Calculated properties

CaNiSi2 (Cmcm) by r²SCAN -> total magnetic moment per atom 0.00 Bohr magnetons per atom
BeSbF5 (P21) by r²SCAN -> ΔHf -2.89 eV atom⁻¹
ordered Cs0.5Rb0.5TcCl3 (Fm-3m) by HSE -> computed Eg^dir 2.98 eV
Na2Ba2OTe2 (Pccm) by HSE -> computed Eg^dir 2.50 eV
CrFeAs (P-62m) by r²SCAN -> ΔHf -0.14 eV atom⁻¹
Cu3AsS4 (I-42m) by r2SCAN+rVV10 -> mass density 4.57 g/cc, ΔE vs. competing phases 23 meV atom⁻¹, E_coh 3.76 eV atom⁻¹ [expt.: density = 4.38 g/cm³ (tetragonal, natural mineral, minor Sb)]
BaSi2As2 (P42mc) by HSE -> computed band gap 0.81 eV
LiSrLaF6 (P3) by HSE -> computed Eg^dir 9.79 eV